{"compound": "FeCoGaGe", "space_group": "P4/nmm, tetragonal", "system": "superlattice, 1/1 stacking", "method": "r2SCAN", "electronic density of states near the Fermi level (within about 0.4 eV) [states/eV per atom]": 0.469}
{"compound": "MgMnSe2", "space_group": "P4/mmm", "system": "1 + 1 superlattice", "method": "WC", "remark": "not the ground state", "electronic density of states near the Fermi level (within about 0.4 eV) [states/eV per atom]": 0.298, "spin polarisation in the vicinity of the Fermi level [%]": -26.71, "maximum local spin moment [Bohr magnetons]": 4.073}
{"compound": "Ti2ZnN", "space_group": "R-3m", "method": "PBEsol", "electronic density of states near the Fermi level (within about 0.4 eV) [states/eV per atom]": 0.597}
{"compound": "VCoSiGe", "space_group": "P2_1/m, monoclinic", "system": "superlattice, 2/2 stacking", "method": "PBEsol", "electronic density of states near the Fermi level (within about 0.4 eV) [states/eV per atom]": 0.773}